Calculated properties

At the r²SCAN with HSE06 band edges level, Al on Mg's site in rock-salt MgSe (space group Fm-3m) shows a (+1/0) defect level above the top of the valence band of 2.47 eV and a (+1/0) defect level below the bottom of the conduction band of 0.18 eV.
According to DFT-HSE06, the (010) surface of SrMg2NiF8 (space group Cmmm) (ending in F over F and SrMg2NiF4, from the bulk band edges) has an ionization energy of 8.53 eV.